Computed values

Compound & Space group & Functional & Result \\
\hline
intermetallic La$_{3}$Mg$_{2}$Pd$_{4}$ & C2/m & r2SCAN meta-GGA & (ρλ)_max (worst transport axis) 27.9 ×10⁻¹⁶ Ω m² \\
Ca5La & P-6m2 & r2SCAN meta-GGA & volume scaling exponent of the magnetic moment 0.22; bulk modulus B 18.9 GPa \\
InGaAl2O6 & C2/c & r2SCAN shifted to the HSE06 gap & long-wavelength limit of the optical refractive index n$_{∞}$ 1.78; high-frequency dielectric constant 3.18; RI at 589 nm 1.81; zero-frequency electronic birefringence Δn(0) 0.078; birefringence value (Δn) at λ = 589 nm 0.075; V-number 35 \\
thallium actinium protactinium sulfide Tl$_{2}$Ac$_{2}$PaS$_{6}$ & C2/m & r2SCAN+rVV10 & cell volume per atom 32 Å3/atom \\
AgSbF6 & P-31c & r2SCAN meta-GGA & average Bader volume per Ag atom 20.6 Å3; average Bader volume per Sb atom 8.2 Å3; average Bader volume per F atom 16.0 Å3 \\
CaSF & I4/mmm & r2SCAN meta-GGA & density of states effective mass for electrons 1.2 m_e; conduction band effective density of states N$_{c}$ at 300 K 3.3e+19 cm^-3; ΔE to next CB 0.72 eV; valence-band hole effective mass 1.5 m_e; hole DOS effective mass 5.5 m_e; 300 K effective density of valence-band states N$_{V}$ 3.3e+20 cm^-3 \\
lead actinium bromide PbAc$_{2}$Br$_{2}$ & R$\bar{3}$m & r2SCAN shifted to the HSE06 gap+SOC & computed E$_{onset}$ − E$_{g}$ 0.40 eV; direct absorption onset at α = 10 μm⁻¹ 0.93 eV; linear absorption coefficient (direct transitions, 589 nm) 17 per μm; limiting efficiency of a 0.5-micrometre-thick solar cell based on the direct absorption spectrum 7.2 % \\
WNiSi & Pnma & r2SCAN meta-GGA & W 5d PDOS at E$_{F}$ (states/eV/W atom) 0.55; Ni 3d PDOS at E$_{F}$ (states/eV/Ni atom) 0.27; Si 3p PDOS at E$_{F}$ (states/eV/Si atom) 0.057 \\
cesium rubidium uranium oxide CsRb$_{2}$UO$_{4}$ & C2/m & r2SCAN+U & absolute value of eQV_zz/h at the rubidium nucleus 25.9 MHz; Rb NQR frequency ν$_{NQR}$ (highest line) 13.9 MHz \\
MgV2O4 & Cm & r2SCAN+U & valence-band separation E$_{v1}$ − E$_{v2}$ within the VBM spin channel 0.15 eV \\
manganese rhodium oxide Mn$_{2}$Rh$_{2}$O$_{7}$ & Fd$\bar{3}$m & HSE06 hybrid DFT & computed VBM–CBM gap 0.0 eV \\
VSi$_{2}$O$_{6}$ & C2/c & r2SCAN+U & average Bader volume per V atom 6.9 Å3; average Bader volume per Si atom 2.7 Å3; average Bader volume per O atom 14.9 Å3 \\